1. rutile TiO₂ (space group P4₂/mnm), zinc replacing titanium, charge -1, spin 1/2, about Cs symmetry, nucleus: Ti with 6 O at 1.92 to 2.03 Å, 4.52 Å from the atom with the most spin, mean of 2 alike: HSE06 (remark: this charge is never the stable one) principal titanium-47 hyperfine parameter closest to zero -0.15 MHz, ⁴⁷Ti hyperfine matrix eigenvalue with the second-largest absolute value -0.15 MHz, principal value of A(⁴⁷Ti) with the largest magnitude -0.64 MHz, core-polarization (CP) term of the ⁴⁷Ti contact hyperfine interaction 0.00 MHz
2. antiferrodistortive SrTiO₃, sodium–sodium defect pair (Na(Sr)–Na(Sr)), charge -1, spin 1/2, about C1 symmetry, nucleus: Ti with 6 O at 1.84 to 2.09 Å, 2.07 Å from the atom with the most spin, mean of 2 alike: HSE06 (remark: this charge is never the stable one; some of the distortion may be the host's own) principal titanium-47 hyperfine parameter closest to zero 2.84 MHz, ⁴⁷Ti hyperfine matrix eigenvalue with the second-largest absolute value 3.41 MHz, principal value of A(⁴⁷Ti) with the largest magnitude 3.56 MHz, core-polarization (CP) term of the ⁴⁷Ti contact hyperfine interaction -1.28 MHz